RPBE//r2SCAN+rVV10 run on clean (0001) surface of ruthenium, MoOF4 adsorbed, 1.01 nm² cell (remark: not checked against measurements; the adsorbed molecule has a nearly broken bond) finished: molecular adsorption energy (negative if bound) = -0.31 eV
r2SCAN+rVV10 run on amorphous SiO2 with 4.1 OH per 100 Å² of surface, HfCl4 adsorbed on a full inhibitor layer of CF3COOH (bound by CF3COOH + OH* → C2O2F3* + H2O; 3.4 per nm²), less one molecule per cell,, 1.45 nm² cell (remark: not checked against measurements; one patch of a glass that a learned potential made; the slab has a lower form) finished: molecular adsorption energy (negative if bound) = -0.96 eV
RPBE//r2SCAN+rVV10 run on clean (110) surface of tungsten, 1,2,4-triazole adsorbed, 1.13 nm² cell (remark: not checked against measurements) finished: molecular adsorption energy (negative if bound) = -0.84 eV
optB88-vdW//r2SCAN+rVV10 run on bare TiN(100) slab, bis(ethylcyclopentadienyl)ruthenium adsorbed on a full inhibitor layer of trimethoxy(phenyl)silane (bound by SiPh(OMe)3 → SiC8H11O2* + CH3O*; 1.1 per nm²), 1.78 nm² cell (remark: not checked against measurements) finished: molecular adsorption energy (negative if bound) = -1.18 eV
ωB97M-V//r2SCAN+rVV10 run on amorphous Al2O3 with 7.2 OH per 100 Å² of surface, dichlorobis(cyclopentadienyl)hafnium adsorbed, 1.11 nm² cell (remark: not checked against measurements; one patch of a glass that a learned potential made; the slab has a lower form) finished: molecular adsorption energy (negative if bound) = -1.53 eV
optB88-vdW//r2SCAN+rVV10 run on amorphous Si3N4 with 4.3 NH2 and 4.3 NH per nm², carrying the product of N-H* + Ru(C6H6)(chd) → N-Ru(C6H6)(chd·H)*, H2 adsorbed, 1.16 nm² cell (remark: not checked against measurements; one patch of a glass that a learned potential made; the precursor's own reaction is doubtful; the slab has a lower form) finished: molecular adsorption energy (negative if bound) = -0.17 eV
r2SCAN+rVV10 run on bare Mo(110), MoO2Cl2 adsorbed on a full inhibitor layer of benzotriazole (bound by benzotriazole → C6H5N3*; 2.0 per nm²), 1.54 nm² cell (remark: not checked against measurements) finished: molecular adsorption energy (negative if bound) = -3.21 eV
optB88-vdW//r2SCAN+rVV10 run on clean (111) surface of copper, bis(ethylcyclopentadienyl)ruthenium adsorbed on a full inhibitor layer of hexafluoroacetylacetone (enol) (bound by Hhfac → C5HO2F6* + ½ H2; 2.7 per nm²), 1.48 nm² cell (remark: not checked against measurements; the inhibitors move aside, over an unknown barrier) finished: molecular adsorption energy (negative if bound) = -0.78 eV
HSE06-D3(BJ)//r2SCAN+rVV10 run on amorphous HfO2 with 6.7 OH per 100 Å² of surface, tetrakis(ethylmethylamido)hafnium adsorbed on a full inhibitor layer of acetic acid (bound by AcOH + OH* → C2H3O2* + H2O; 6.7 per nm²), less one molecule per cell,, 1.19 nm² cell (remark: not checked against measurements; crowded by its periodic images; one patch of a glass that a learned potential made) finished: molecular adsorption energy (negative if bound) = -0.86 eV